DFT results

Q: What does PET-OMAD-S+D3(BJ) (machine-learned potential) give for Mg₄SnSiO₈ in P3m1 (remark: without LO-TO splitting)?
A: The highest phonon wavenumber at q = 0 (without LO–TO splitting) is 903 1/cm.

Task: estimate the PET-MAD-S 1.6 (machine-learned potential) result for PtRh₂ in I4/mmm (remark: without LO-TO splitting).
Answer: highest phonon wavenumber at q = 0 (without LO–TO splitting) 221 1/cm

Task: estimate the MACE-MPA-0 (machine-learned potential) result for WGa₂ in Cmcm (fixed WAl₂ cell) (remark: without LO-TO splitting).
Answer: highest phonon wavenumber at q = 0 (without LO–TO splitting) 246 1/cm

Q: What does DFT (r2SCAN) give for In5AlAs6 in P-4m2 (remark: without LO-TO splitting)?
A: The highest phonon wavenumber at q = 0 (without LO–TO splitting) is 346 1/cm.

Q: What does PET-OMat-S (machine-learned potential) give for WAs₂ in C2/m (remark: without LO-TO splitting)?
A: The highest phonon wavenumber at q = 0 (without LO–TO splitting) is 296 1/cm.

Task: estimate the DFT-PBEsol result for monoclinic AlNbO₄ in C2/m (remark: without LO-TO splitting).
Answer: highest phonon wavenumber at q = 0 (without LO–TO splitting) 921 1/cm

Task: estimate the DFT-PBEsol result for Ge₂O₃ in P2₁/c (remark: without LO-TO splitting).
Answer: highest phonon wavenumber at q = 0 (without LO–TO splitting) 674 1/cm

Task: estimate the DFT-PBEsol result for GaIn₃As₄ in P2/m (pressurized to 1.5 GPa) (remark: without LO-TO splitting).
Answer: highest phonon wavenumber at q = 0 (without LO–TO splitting) 197 1/cm